First-principles data

Q: What does PBEsol on HSE06 geometries give for the Pt interstitial in β-silicon nitride (+1 charge state, S = 1/2, near-Ci symmetry)?
A: The net spin on all the N atoms is 0.36 electrons, the net spin on all the Pt atoms is 0.62 electrons and the net spin on all the Si atoms is 0.02 electrons.